[MS0] FeTa2O6 (C2/m): largest spin moment on one atom = 3.662 μB; vs measured: FeTa2O6 (P42/mnm): ordered moment 4.08 μB (for Fe)
[DFT-r2SCAN] Ba3SiO5 (tribarium silicate) (No. 140), Re_Si, substitution level 1/4 (remark: doubtful): largest spin moment on one atom = 0.398 μB